Calculations on a single Ru adatom on Rh(111) with a quarter monolayer of I with PBEsol (remark: functionals disagree on its spin; the added element's arrangement is assumed) yield a minimum adatom–Rh distance at the TS of the lowest-barrier hop of 2.36 Å, a height above the topmost atom of the clean surface at the saddle point of the lowest-barrier hop of -0.07 Å, a q_Bader(TS), lowest-barrier hop of 0.14 e and an abs(ms) of the adatom from Hirshfeld partitioning, saddle point of the lowest-barrier hop of 0.31 μ_B.